Simulation summary

crystal, symmetry, theory, result, experiment
titanium tantalum aluminum germanide TiTa4AlGe2, I4/mcm, r2SCAN meta-GGA, calculated density 11.86 g/cc; atomisation energy per atom 6.44 eV atom⁻¹; electronic density of states at the Fermi level N(EF) 0.422 per eV per atom, -
barium strontium aluminum phosphide BaSr2AlP3, Cmce, r2SCAN+rVV10, calculated density 3.69 g/cc; formation energy ΔEcp relative to the most competing phases 24 meV/atom; atomisation energy per atom 4.16 eV atom⁻¹, -
ScTe4, P4/mcc, r2SCAN+rVV10, calculated density 5.91 g/cc; formation energy ΔEcp relative to the most competing phases 67 meV/atom; atomisation energy per atom 3.50 eV atom⁻¹; electronic density of states at the Fermi level N(EF) 0.36 per eV per atom, -
magnesium chromium sulfide Mg6Cr2S9, P-31m, r2SCAN meta-GGA, calculated density 2.97 g/cc; formation energy ΔEcp relative to the most competing phases 59 meV/atom; atomisation energy per atom 4.01 eV atom⁻¹, -
A15 trivanadium silicide, -, r2SCAN meta-GGA, calculated density 5.87 g/cc; formation energy ΔEcp relative to the most competing phases -38 meV/atom; atomisation energy per atom 5.18 eV atom⁻¹; electronic density of states at the Fermi level N(EF) 1.21 per eV per atom, density = 5.7 g/cm³ (A15)
HfTe2O8, P21, r2SCAN+rVV10, calculated density 7.26 g/cc; formation energy ΔEcp relative to the most competing phases 43 meV/atom; atomisation energy per atom 4.89 eV atom⁻¹, -
HfSiTe, I4/mmm, r2SCAN+D4, calculated density 8.10 g/cc; formation energy ΔEcp relative to the most competing phases 70 meV/atom; electronic density of states at the Fermi level N(EF) 0.11 per eV per atom, HfSiTe (P4/nmm): density = 8.47 g/cm³ (calculated from lattice parameters)
Zr2B2N, R-3m, r2SCAN meta-GGA, calculated density 6.57 g/cc; formation energy ΔEcp relative to the most competing phases 51 meV/atom; atomisation energy per atom 7.08 eV atom⁻¹; electronic density of states at the Fermi level N(EF) 0.22 per eV per atom, -
RuCu2Al4, R-3m, GGA-PBEsol, calculated density 5.64 g/cc; formation energy ΔEcp relative to the most competing phases 46 meV/atom; electronic density of states at the Fermi level N(EF) 0.27 per eV per atom, -
Al2Zr5N7, P3m1, r2SCAN meta-GGA, calculated density 6.13 g/cc; atomisation energy per atom 6.67 eV atom⁻¹; electronic density of states at the Fermi level N(EF) 0.246 per eV per atom, -
lithium copper arsenide Li2CuAs, F-43m, r2SCAN meta-GGA, calculated density 4.84 g/cc; formation energy ΔEcp relative to the most competing phases 48 meV/atom; atomisation energy per atom 3.02 eV atom⁻¹, -
intermetallic Ir8ZnAl7, Pm-3m, r2SCAN meta-GGA, calculated density 13.89 g/cc; formation energy ΔEcp relative to the most competing phases -3 meV/atom; atomisation energy per atom 6.20 eV atom⁻¹; electronic density of states at the Fermi level N(EF) 0.10 per eV per atom, -
Mo3AlGe4Si, C2, r2SCAN meta-GGA, calculated density 7.92 g/cc; formation energy ΔEcp relative to the most competing phases 43 meV/atom; electronic density of states at the Fermi level N(EF) 0.33 per eV per atom, -
holmium monotelluride (HoTe), P63/mmc, r2SCAN meta-GGA, calculated density 8.41 g/cc; electronic density of states at the Fermi level N(EF) 0.607 per eV per atom, -
PaB12, P63/mmc, r2SCAN meta-GGA, calculated density 5.69 g/cc; formation energy ΔEcp relative to the most competing phases 100 meV/atom; atomisation energy per atom 6.41 eV atom⁻¹; electronic density of states at the Fermi level N(EF) 0.20 per eV per atom, -
Bi2(CO3)3, Cm, rev-vdW-DF2, calculated density 6.11 g/cc; formation energy ΔEcp relative to the most competing phases 25 meV/atom, -
AgScSe2, R-3m, r2SCAN+rVV10, calculated density 5.95 g/cc; formation energy ΔEcp relative to the most competing phases 38 meV/atom; atomisation energy per atom 4.44 eV atom⁻¹, "AgScSe2 (orthorhombic, AgErSe2 type, P212121): density = 5.33 g/cm³ (X-ray density)"
potassium gold aluminum telluride K2AuAl3Te6, Ibam, r2SCAN meta-GGA, calculated density 4.79 g/cc; formation energy ΔEcp relative to the most competing phases 57 meV/atom; atomisation energy per atom 3.18 eV atom⁻¹, -
cesium vanadium telluride Cs3VTe4, P213, r2SCAN+rVV10, calculated density 4.43 g/cc; formation energy ΔEcp relative to the most competing phases 32 meV/atom; atomisation energy per atom 3.12 eV atom⁻¹, -
BaCa4Se5, R-3m, r2SCAN meta-GGA, calculated density 4.10 g/cc; formation energy ΔEcp relative to the most competing phases 29 meV/atom; atomisation energy per atom 4.61 eV atom⁻¹, -
Al4CuSb3Te2, I-4m2, r2SCAN meta-GGA, calculated density 4.59 g/cc; formation energy ΔEcp relative to the most competing phases 16 meV/atom; atomisation energy per atom 3.37 eV atom⁻¹, -
WTeSe, P-3m1, r2SCAN+rVV10, calculated density 9.36 g/cc; atomisation energy per atom 4.85 eV atom⁻¹, -
barium bismuth mercury oxide Ba2BiHgO6, Fm-3m, r2SCAN+rVV10, calculated density 8.34 g/cc; formation energy ΔEcp relative to the most competing phases 65 meV/atom; atomisation energy per atom 4.21 eV atom⁻¹; electronic density of states at the Fermi level N(EF) 0.20 per eV per atom, -
A15 Ta3Sb, -, GGA-PBEsol, calculated density 15.35 g/cc; formation energy ΔEcp relative to the most competing phases -6 meV/atom; electronic density of states at the Fermi level N(EF) 0.30 per eV per atom, -